- bare Ru(0001), reaction Hf(NMe2)4 → C8H23HfN4* + H* (by C-H scission; Hf(NMe2)4 = tetrakis(dimethylamido)hafnium) at a full inhibitor layer of trichloro(propyl)silane (bound by Si(nPr)Cl3 → SiC3H7Cl* + 2 Cl*; 1.3 per nm²), 1.57 nm² cell: optB88-vdW//r2SCAN+rVV10 (remark: not checked against measurements) transition-state energy (relative to the separated reactants) -1.09 eV, activation barrier (from the adsorbed state) 0.51 eV, shift of the transition-state energy by the inhibitor (inhibited less uninhibited surface, each at its best site) 1.64 eV, reaction energy (from the separated reactants to the adsorbed products) -1.83 eV
- amorphous SiO2 with 4.1 OH per nm², reaction O-[C3H9Si]* + RuCp2 → O-Ru(C5H5)* + [C3H9Si]C5H5 (RuCp2 = bis(cyclopentadienyl)ruthenium) at a full inhibitor layer of (dimethylamino)trimethylsilane (bound by SiMe3(NMe2) + H* → SiC3H9* + C2H7N; 2.8 per nm²), 1.45 nm² cell: r2SCAN+rVV10 (remark: not checked against measurements; a higher saddle may lie on the way; one patch of a glass that a learned potential made; the slab has a lower form) transition-state energy (relative to the separated reactants) 3.53 eV, activation barrier (from the adsorbed state) 4.06 eV
- amorphous carbon-doped silicon oxide (SiCOH) with a methyl/Si molar ratio of two thirds (represented by Si$_{27}$C$_{18}$O$_{45}$H$_{54}$), reaction Si-O + H2 → Si-H + H-O of one molecule with one Si-O bond, lowest found in a search over such bonds: PBE0-D3(BJ) on r2SCAN+rVV10 geometries (remark: barely checked against measurements; the glass is a bond-switching model; probably about 0.2 eV too low, to judge by coupled cluster on molecules) transition-state energy (relative to the free gas and the empty glass) 2.36 eV
- bare Pt(111), reaction MoCl5 → MoCl4* + Cl* at a full inhibitor layer of (dimethylamino)trimethylsilane (bound by SiMe3(NMe2) → SiC5H14N* + ½ H2; 1.8 per nm²), less one molecule per cell,, 1.67 nm² cell: optB88-vdW//r2SCAN+rVV10 (remark: not checked against measurements; an unconfirmed saddle) transition-state energy (relative to the separated reactants) -2.90 eV, shift of the transition-state energy by the inhibitor (inhibited less uninhibited surface, each at its best site) -0.55 eV
- amorphous Si$_{42}$C$_{10}$O$_{64}$ cell representing H-free SiOC with 9 at.% C, reaction Si-C + HF → Si-F + H-C of one molecule with one Si-C bond, at one 1.97 Å bond picked for a low transition state, with the attacked Si bonded to 2 O and 2 C, and the leaving C to 4 Si at angles of 84°, 104° and 129° to the bond: r2SCAN on r2SCAN+rVV10 geometries (remark: barely checked against measurements; the glass is a bond-switching model; probably about 0.2 eV too low, to judge by coupled cluster on molecules) transition-state energy (relative to the free gas and the empty glass) 0.88 eV, activation barrier (from the molecule's lowest state beside the bond) 1.29 eV
- hydroxylated m-ZrO$_2$($\bar{1}$11) surface (4.5 bridging OH/nm²), reaction MoCl5 → MoCl4* + Cl* at a full inhibitor layer of butylphosphonic acid (bound by BuPO3H2 + OH* → PC4H10O3* + H2O; 4.5 per nm²), less one molecule per cell,, 1.33 nm² cell: optB88-vdW//r2SCAN+rVV10 (remark: not checked against measurements; an unconfirmed saddle; the reference layer relaxed to a lower form) transition-state energy (relative to the separated reactants) 0.78 eV, activation barrier (from the adsorbed state) 1.69 eV, shift of the transition-state energy by the inhibitor (inhibited less uninhibited surface, each at its best site) 3.50 eV
- amorphous HfO$_2$ surface bearing 6.7 OH groups per nm², reaction O-H* + HfCp2Cl2 → O-Hf(C5H5)2Cl* + HCl (HfCp2Cl2 = dichlorobis(cyclopentadienyl)hafnium) at a full inhibitor layer of acetic acid (bound by AcOH + OH* → C2H3O2* + H2O; 6.7 per nm²), less one molecule per cell,, 1.19 nm² cell: r2SCAN+rVV10 (remark: not checked against measurements; a lower path may exist; a surface atom is drawn up, over an unknown barrier; an unconfirmed saddle; one patch of a glass that a learned potential made) transition-state energy (relative to the separated reactants) 1.24 eV, activation barrier (from the adsorbed state) 2.01 eV, shift of the transition-state energy by the inhibitor (inhibited less uninhibited surface, each at its best site) 1.80 eV
- clean TiN(100) surface, reaction MoCl5 → MoCl4* + Cl* at a full inhibitor layer of butyltrihydroxysilane (bound by Si(nBu)(OH)3 → SiC4H11O3* + ½ H2; 5.6 per nm²), less one molecule per cell,, 1.78 nm² cell: optB88-vdW//r2SCAN+rVV10 (remark: not checked against measurements; an unconfirmed saddle) transition-state energy (relative to the separated reactants) -0.99 eV, shift of the transition-state energy by the inhibitor (inhibited less uninhibited surface, each at its best site) 4.08 eV
- pristine Cu(111), reaction Ru(tmm)(CO)3 → Ru(tmm)(CO)2* + CO* (Ru(tmm)(CO)3 = tricarbonyl(trimethylenemethane)ruthenium) at a full inhibitor layer of methanesulfonic acid (bound by MeSO3H → CH3SO3* + ½ H2; 5.4 per nm²), less one molecule per cell,, 1.48 nm² cell: r2SCAN+rVV10 (remark: not checked against measurements; from a constrained structure, not a true saddle; the inhibitors move aside, over an unknown barrier; the reference layer relaxed to a lower form) transition-state energy (relative to the separated reactants) 1.33 eV, activation barrier (from the adsorbed state) 1.96 eV, shift of the transition-state energy by the inhibitor (inhibited less uninhibited surface, each at its best site) 2.09 eV
- amorphous Al$_2$O$_3$ surface bearing 7.2 OH groups per nm², reaction MoCl5 → MoCl4* + Cl* at a full inhibitor layer of acetic acid (bound by AcOH + OH* → C2H3O2* + H2O; 5.4 per nm²), 1.11 nm² cell: rev-vdW-DF2//r2SCAN+rVV10 (remark: not checked against measurements; from a constrained structure, not a true saddle; one patch of a glass that a learned potential made; the reference layer relaxed to a lower form; the slab has a lower form) transition-state energy (relative to the separated reactants) 2.94 eV, activation barrier (from the adsorbed state) 3.88 eV, shift of the transition-state energy by the inhibitor (inhibited less uninhibited surface, each at its best site) 4.35 eV
- pristine Mo(110), reaction [C6H17N2Si]* + Mo(PhEt)2 → [C6H17N2Si]Mo(PhEt)* + PhEt (Mo(PhEt)2 = bis(ethylbenzene)molybdenum) at a full inhibitor layer of bis(dimethylamino)dimethylsilane (bound by SiMe2(NMe2)2 → SiC6H17N2* + ½ H2; 2.0 per nm²), 1.54 nm² cell: r2SCAN+rVV10 (remark: not checked against measurements; a structure isn't fully relaxed; an unconfirmed saddle) transition-state energy (relative to the separated reactants) 1.66 eV
- amorphous Al3O3N, reaction Al-O + H2O → Al-OH + H-O of one molecule with one Al-O bond, at one 1.74 Å bond picked for a low transition state, with the attacked Al bonded to 3 O and 1 N, and the leaving O to 3 Al at angles of 117° and 126° to the bond: r2SCAN+rVV10 (remark: barely checked against measurements; a learned potential made the glass; other bonds change too; probably about 0.2 eV too low, to judge by coupled cluster on molecules; the search is unsure in glasses with a metal; the attacked bond doesn't fully break) transition-state energy (relative to the free gas and the empty glass) 0.25 eV
- PSG with a 1:8 P:Si atomic ratio (modeled as Si$_{32}$P$_4$O$_{74}$), reaction Si-O + H2 → Si-H + H-O of one molecule with one Si-O bond, mean over 3 typical bonds: r2SCAN+rVV10 (remark: barely checked against measurements; the glass is a bond-switching model; probably about 0.2 eV too low, to judge by coupled cluster on molecules) transition-state energy (relative to the free gas and the empty glass) 2.70 eV, activation barrier (from the molecule's lowest state beside the bond) 2.70 eV
- NH$_2$/NH$_3$-terminated AlN(0001), with NH$_2$ on 3/4 and NH$_3$ on 1/4 of the topmost Al atoms, reaction N-H* + MoCl5 → N-MoCl4* + HCl, 1.00 nm² cell: rev-vdW-DF2//r2SCAN+rVV10 (remark: r2SCAN+rVV10 missed its lab check on barriers; a lower path may exist; a proton moves first, over the path's highest saddle; other bonds change too; the polar slab has an unscreened field) transition-state energy (relative to the separated reactants, after a proton's move) -0.50 eV
- Cu$_2$O(100) with bridging OH at an areal density of 5.6/nm², standing in for copper's native oxide, reaction Hf(NMe2)4 → Hf(NMe2)3* + NMe2* (Hf(NMe2)4 = tetrakis(dimethylamido)hafnium) at a full inhibitor layer of aniline (bound by aniline + OH* → C6H6N* + H2O; 4.2 per nm²), 1.43 nm² cell: rev-vdW-DF2//r2SCAN+rVV10 (remark: not checked against measurements; from a constrained structure, not a true saddle) transition-state energy (relative to the separated reactants) 4.89 eV, activation barrier (from the adsorbed state) 5.51 eV
- amorphous Si$_3$N$_4$ surface with 4.3 NH$_2$ nm⁻² and 4.3 NH nm⁻², reaction [C5H9O2]* + HfCp(NMe2)3 → NMe2* + [C5H9O2]Hf(C5H5)(NMe2)2 (HfCp(NMe2)3 = (cyclopentadienyl)tris(dimethylamido)hafnium) at a full inhibitor layer of pivalic acid (bound by tBuCOOH + NH2* → C5H9O2* + NH3; 3.4 per nm²), 1.16 nm² cell: r2SCAN+rVV10 (remark: not checked against measurements; from a constrained structure, not a true saddle; its edge-sharing tetrahedra may be unusually reactive; one patch of a glass that a learned potential made; other bonds change too; the slab has a lower form) transition-state energy (relative to the separated reactants) 5.83 eV, activation barrier (from the adsorbed state) 6.58 eV
- hydrogenated amorphous silicon carbonitride (SiCN:H) with 39% H (modelled as Si36N22C28H54), reaction Si-H + HBr → Si-Br + H2 of one molecule with one Si-H bond, at one 1.5 Å bond picked for a low transition state, with the attacked Si bonded to 1 H, 2 N and 1 C, and the leaving H to 1 Si: rev-vdW-DF2 on r2SCAN+rVV10 geometries (remark: barely checked against measurements; the glass is a bond-switching model; probably about 0.2 eV too low, to judge by coupled cluster on molecules) transition-state energy (relative to the free gas and the empty glass) 0.43 eV, activation barrier (from the molecule's lowest state beside the bond) 0.97 eV
- pristine W(110), reaction HfCl4 → HfCl3* + Cl* at a full inhibitor layer of trimethylamine (bound by NMe3 → C3H8N* + ½ H2; 3.4 per nm²), 1.48 nm² cell: rev-vdW-DF2//r2SCAN+rVV10 (remark: not checked against measurements; the inhibitors move aside, over an unknown barrier; the top may be a constrained point on the way into the layer) transition-state energy (relative to the separated reactants) -0.09 eV, shift of the transition-state energy by the inhibitor (inhibited less uninhibited surface, each at its best site) 2.53 eV
- amorphous Ta2O5 with 4.7 OH per nm², reaction O-H* + MoCl5 → O-MoCl4* + HCl at a full inhibitor layer of (dimethylamino)trimethylsilane (bound by SiMe3(NMe2) + H* → SiC3H9* + C2H7N; 3.9 per nm²), 1.27 nm² cell: r2SCAN+rVV10 (remark: not checked against measurements; a surface atom is drawn up, over an unknown barrier; from a constrained structure, not a true saddle; one patch of a glass that a learned potential made; the slab has a lower form) transition-state energy (relative to the separated reactants) 3.60 eV, activation barrier (from the adsorbed state) 4.12 eV, shift of the transition-state energy by the inhibitor (inhibited less uninhibited surface, each at its best site) 5.75 eV
- pristine Co(0001), reaction [C2H5O]* + Ru(EtCp)2 → EtCp* + [C2H5O]Ru(EtCp) (Ru(EtCp)2 = bis(ethylcyclopentadienyl)ruthenium) at a full inhibitor layer of ethanol (bound by EtOH → C2H5O* + ½ H2; 5.4 per nm²), 1.47 nm² cell: optB88-vdW//r2SCAN+rVV10 (remark: not checked against measurements; a higher saddle may lie on the way; an inhibitor lifts off the surface, over an unknown barrier; an unconfirmed saddle) transition-state energy (relative to the separated reactants) 2.53 eV, activation barrier (from the adsorbed state) 3.32 eV
- amorphous Si2N2O with 1.7 NH2, 3.4 OH and 3.4 NH per nm², reaction O-H* + MoCl5 → O-MoCl4* + HCl at a full inhibitor layer of (dimethylamino)trimethylsilane (bound by SiMe3(NMe2) + H* → SiC3H9* + C2H7N; 2.5 per nm²), 1.18 nm² cell: r2SCAN+rVV10 (remark: not checked against measurements; its edge-sharing tetrahedra may be unusually reactive; one patch of a glass that a learned potential made; the slab has a lower form) transition-state energy (relative to the separated reactants) 1.79 eV, activation barrier (from the adsorbed state) 2.37 eV, shift of the transition-state energy by the inhibitor (inhibited less uninhibited surface, each at its best site) 2.65 eV, reaction energy (from the separated reactants to the adsorbed products) 1.23 eV, reaction energy (from the separated reactants to the separated products) 0.93 eV